At the PBE+D3(BJ) level, trigonal copper indium iodide CuInI₄ [#164] ((0001) biaxial strain, ε = +1.2%) shows a N(E) within ~0.4 eV of EF of 0.807 states/eV per atom, an energy relative to the unstrained structure of 1.263 meV/atom and a mean biaxial stress (tension positive) of 0.563 GPa.
Experiment gives VN (rock-salt (B1), Fm-3m) at ambient pressure a density of 6.13 g/cm³ (theoretical density from lattice constant). According to DFT (PBEsol), WC-type vanadium nitride (under 9 GPa pressure) has a D_calc of 6.608 g/cm3, an average nearest-neighbor distance of 2.027 Å and a minimum distance from V to any other atom of 2.027 Å.
According to DFT (PBE), hexagonal chromium diboride [#194] has a N(E) within ~0.4 eV of EF of 0.399 states/eV per atom.
Experimentally, unstrained Al2Au (Fm-3m) has a band gap of 0 eV (a metal, no gap). At the DFT-LDA level, tetragonal intermetallic Al₂Au [#140] (in the Al₂Cu lattice) shows a calculated Eg of 0.00 eV.